Computed values

Within DFT-r2SCAN, a copper hydrogen phosphate(10-11) slab in R-3, No. 148 (outermost layer Cu, subsurface HO4) is found to have a surface formation energy of 0.52 J m-2.
Within DFT-HSE06, a C18H12Dy2O14(110) slab in P-1, No. 2 (outermost layer H (out of HO), subsurface O (out of HO), half a layer of H, H (out of HO), O (out of HO) and 2 C, from the bulk band edges) (remark: 4f levels left out) is found to have an electron affinity of 3.35 eV.
Within r2SCAN with HSE06 band edges, a native oxygen interstitial in calcium titanium oxide Ca2TiO4 in Pnma, No. 62 (in the growth that favours it most) is found to have a defect formation energy at the valence band maximum (q = +1) of 1.40 eV, a defect formation energy at the valence band maximum (q = 0) of 2.26 eV, a defect formation energy at the valence band maximum (q = -1) of 4.67 eV and a defect formation energy at the valence band maximum (q = -2) of 7.61 eV.
Within r2SCAN+U, the (010) facet of CuFeO(PO4) in Pnma, No. 62 (outermost layer half a layer of Cu, subsurface O, from the bulk band edges) is found to have a VBM depth below vacuum of 7.16 eV.
Within DD-RSH-CAM, phosphorus on the aluminum site in strontium aluminum phosphide Sr3Al2P4 in C2/c, No. 15 (remark: further charges may be stable) is found to have a (2+/0) CTL above the VBM of 0.93 eV, a (2+/0) CTL below the CBM of 1.24 eV, a (0/2-) CTL above the VBM of 1.76 eV and a (0/2-) CTL below the CBM of 0.42 eV.
an AuScSnSeS2(010) slab in Cmcm, No. 63 (outermost layer Sn, subsurface Au) was studied in DFT-r2SCAN, where its out-of-plane displacement of outer tin atoms (positive away from the slab centre) equals -0.01 Å.
Within r2SCAN with HSE06 band edges, fluorine incorporated on the oxygen sublattice in strontium zirconium oxide Sr6ZrO8 in Fm-3m, No. 225 (site 24e at 0.21 0 0, in the growth that favours it most) (remark: further charges may be stable) is found to have a defect formation energy at the valence band maximum (q = +1) of -3.76 eV and a defect formation energy at the valence band maximum (q = 0) of 1.15 eV.
Within DFT-r2SCAN, the (10-11) surface of Ta10Ga6C in P-31m (ending in half a plane of Ta2C over TaGa) is found to have a surface formation energy of 2.64 J m-2.
Within DFT-r2SCAN, the copper vanadium oxide Cu2V6O15 in P-1, No. 2 is found to have a μ_Cu of -0.02 μ_B.
Within r2SCAN+rVV10 with HSE06 band edges, interstitial H in Ag2CdSiTe2Se2 in C2 is found to have a (+/-) CTL above the VBM of 0.67 eV and a (+/-) CTL below the CBM of 0.66 eV.
Fluorine incorporated on the selenium sublattice in barium bismuth indium selenide Ba2BiInSe5 in Cmc2_1, No. 36 (site 4a at 0 0.5 0.91) was studied in r2SCAN+rVV10 with HSE06 band edges, where its (+/-) CTL above the VBM equals 1.48 eV and its (+/-) CTL below the CBM equals 0.30 eV.
Within r2SCAN+rVV10, TiP2Se6 in R3, No. 146 is found to have a layer exfoliation energy of 15.7 meV Å⁻², an E_exfol/atom of 61 meV per atom, a single-layer ionization energy (IE) of 6.24 eV and a monolayer EA of 4.76 eV.